Computed values

rhombohedral In2GaAlP4 (indium gallium aluminum phosphide) (R3m) by GGA-PBE -> ΔHf -0.35 eV atom⁻¹